## Al7Ag2YLa2 in R-3m, no. 166
r²SCAN results
remark: metallic, and in good metals electrons carry most of the heat
bulk/shear modulus ratio: 1.60
speed of sound (longitudinal): 5.37 km/s
transverse wave speed c_T: 3.13 km/s
v_m: 3.48 km/s
T_Debye: 378 K
theoretical minimum κ_L: 0.86 W/(m K)